First-principles data

PET-OMat-S (machine-learned potential) run on Ba4 Cd4 Pd1 Rh7 (Cm) finished: transverse elastic wave velocity in the polycrystal = 1.347 km/s, Debye temperature derived from elastic moduli = 150.9 K
r²SCAN+D3(BJ)-ATM run on In2 O1 Sc4(001) slab (I4/mmm), 22.6 Å slab (remark: doubtful) finished: WF = 3.58 eV